When the reaction H2(g) + CH3* → H* + CH4(g) (exchange with a surface group; the molecule's H atom bonds to the surface group's C atom, and the rest of the molecule stays on the surface) at a surface In atom on InN (10-10) surface, otherwise clean (co-adsorbed H on an adjacent N, slab supercell with 1.61 nm² surface area per side) is calculated with r2SCAN+rVV10 (remark: not checked against measurements), the activation barrier (from the adsorbed state) is 1.05 eV, the transition-state energy (relative to the separated reactants) is 0.90 eV, the reverse barrier (from the adsorbed products) is 1.15 eV and the overall barrier (largest rise from any state to a later one, desorption included) is 1.05 eV.